First-principles data

- Pd–Au pair (neutral atoms, isolated), lowest electronic state found, interaction energy divided by the bare nuclear Coulomb repulsion: scalar-relativistic r2SCAN (remark: not checked against measurements) screening function (1.5 Å apart) 0.000848, screening function (1.6 Å apart) 0.000553, screening function (1.8 Å apart) 0.000191, screening function (2 Å apart) 1.34e-05, screening function (2.2 Å apart) -6.66e-05, screening function (2.4 Å apart) -9.61e-05
- Si(100)-(2×1):H (one H on each dimer atom) with 6.8 H per nm² replaced by F, cell area 1.18 nm²: r2SCAN+rVV10 mean Bader charge before the modification (surface Si bonded to 1 F of the added atoms) 0.68 e, mean Bader charge after the modification (surface Si bonded to 1 F of the added atoms) 0.89 e, mean length of the intact back bonds to Si before the modification (surface Si bonded to 1 F of the added atoms) 2.373 Å, mean length of the intact back bonds to Si after the modification (surface Si bonded to 1 F of the added atoms) 2.377 Å
- SiH3Cl adsorbed on a free monolayer of MoS2, coverage 0.72 per nm², intact: r2SCAN+rVV10 (remark: not checked against measurements) adsorption energy (negative if bound) -0.26 eV
- Σ5 (430)/(100)[001] asymmetric tilt grain boundary in CsCl-type RhAl: RPBE (remark: not checked against measurements) work of separation 2.57 J/m²
- In-Ga-Zn oxide (amorphous, 2:2:1 metal atomic ratio), In atom (neighbours O at 2.07, 2.15, 2.15, 2.27, 2.29 and 2.31 Å; nearest metal Zn at 3.17 Å), defect-free, melt-quenched sample 5: r²SCAN (remark: not checked against measurements; a learned potential made the glass) initial-state In 1s binding-energy shift (relative to its element's mean in the defect-free film) -0.21 eV
- the reaction CH3NH* → CH3N* + H* on Al-terminated RuAl(100): harmonic transition-state theory on rev-vdW-DF2 (remark: this method missed its lab check on barriers) log10 of the forward rate constant in s⁻¹ (200 °C) 1.0, log10 of the forward rate constant in s⁻¹ (300 °C) 3.3, log10 of the forward rate constant in s⁻¹ (400 °C) 4.9, log10 of the backward rate constant in s⁻¹ (300 °C, per site at unit coverages) 7.2
- free sheet of graphene, one impact of a neutral 25 eV Ar atom, target at 0 K, bombarded at normal incidence, line of incidence 1.10 and 1.11 Å from two C atoms in the top surface plane, depth zero at the highest host atom, negative on the vacuum side: r2SCAN molecular dynamics (remark: one trajectory, not a mean) gain in potential energy (at 72.3 fs) 9.98 eV, gain in potential energy (at 95.7 fs) 12.20 eV, gain in potential energy (at 137.3 fs) 8.69 eV
- dissociative ionization of gaseous WF<sub>2</sub>Cl<sub>4</sub> into WF<sub>2</sub>Cl<sub>3</sub> + Cl⁺ + 2 e⁻ by electron impact: PBE0-D3(BJ)//ωB97X-D3(BJ) (remark: not checked against measurements) thermochemical threshold energy at 0 K 15.42 eV
- 4H-silicon carbide (P6<sub>3</sub>mc), nearest-neighbor O<sub>C</sub>–O<sub>C</sub> pair, 4H polytype, charge +2, on the C site with 4 Si at 1.88 to 1.90 Å, atom: Si with 1 O at 1.80 Å, 2 C at 1.86 Å and 1 Si at 2.37 Å, 1.8 Å from the defect: r2SCAN ΔSCF (remark: such values missed their lab check; the frozen core may make Si's shifts 10 to 20% too large) core-level Si 2p binding-energy shift (relative to the same site in the perfect crystal) 1.26 eV, core-level Si 2p binding-energy shift (relative to the mean over Si's sites in the perfect crystal) 1.24 eV, initial-state part of the Si 2p shift (relative to the same site in the perfect crystal) 1.41 eV, final-state (screening) part of the Si 2p shift (relative to the same site in the perfect crystal) -0.15 eV
- gas-phase dissociative electron attachment e⁻ + HfCl2(NEt2) → HfCl2 + NEt2⁻: ωB97M-V//ωB97X-D3(BJ) (remark: not checked against measurements) thermochemical threshold energy at 0 K 3.26 eV
- gaseous trimethyl(pyrrolidino)silane (SiMe3(NC4H8)), N atom (bonded to 2 C and Si), single molecule in vacuum: r2SCAN on r2SCAN+rVV10 geometries Bader charge of N (ground state) -1.52 e, Bader charge of N (with the core hole, counting its charge) -1.30 e
- clean (110)-oriented NiAl surface, reaction HfCl4 → HfCl3* + Cl* at a full inhibitor layer of aniline (bound by aniline → C6H6N* + ½ H2; 4.3 per nm²), surface cell area 0.92 nm², p = 10 Pa: transition-state theory on rev-vdW-DF2//r2SCAN+rVV10 (remark: not checked against measurements; the inhibitors move aside, over an unknown barrier; the top may be a constrained point on the way into the layer; with estimated vibrations) Arrhenius activation energy of the reaction from the adsorbed state (250 °C) 1.26 eV, log10 of the rate constant of the reaction from the adsorbed state in s⁻¹ (250 °C) 0.3, log10 of the reverse rate constant in s⁻¹ (250 °C) 7.6, log10 of the forward rate per site in s⁻¹, ignoring the reverse reaction (250 °C) -10.1
- aqueous conversion of [CoCl4(H2O)2]⁻ (octahedral, singlet) to [CoCl4]⁻ (tetrahedral, quintet), balanced with H2O(l): ωB97M-V/SMD//B3LYP-D4 with 12 explicit outer waters and a learned potential's vibrations (remark: not checked against measurements; unsure by about 10 kJ/mol; a closed shell was kept, though an open one is lower) standard Gibbs energy change at 25 °C 33.0 kJ/mol
- ZrAl (Cmcm), point defect V<sub>Zr</sub>: PBEsol + transition-state theory with r2SCAN vibrations (remark: the same calculation in r2SCAN missed its lab check on diffusion in compounds; its lowest form is Al vacancy plus Al on Zr's site) log10 of the defect's own diffusion coefficient in cm²/s at 300 °C (along c) -16.7
- cleavage of fluorine from surface-bound SiF<sub>3</sub>I, with SiF<sub>2</sub>I and F both staying adsorbed, on NbSi<sub>2</sub>(10-12) terminated by silicon: r2SCAN+rVV10//rev-vdW-DF2 (remark: not checked against measurements) reaction energy (each species adsorbed separately) -0.67 eV
- first intermediate in the aqueous cleavage of the Si-O bond of SiF3-OSi(OH)3 (a cluster model of SiO2) by water (helped by H3PO4), 3 further explicit waters, etchant at 1 mol/L, associative path; at this point: adduct: B3LYP-D4/C-PCM Si-O distance (bond to the leaving group) 1.620 Å